First-principles data

crystal, symmetry, system, functional, remark, N↑ − N↓ in the atom's Voronoi cell [electrons], d-projected spin magnetization within the atom's PAW sphere [electrons]
monoclinic HfO₂, No. 14, "complex of Ba on the Hf site and S on the O site, charge -1, spin 1/2, on the O site with 3 Hf at a mean 2.08 Å, about C1 symmetry, nucleus: Hf with 7 O at 2.05 to 2.24 Å and 1 S at 2.71 Å, 2.71 Å from the atom with the most spin", HSE, this charge is never the stable one, -0.006, -0.006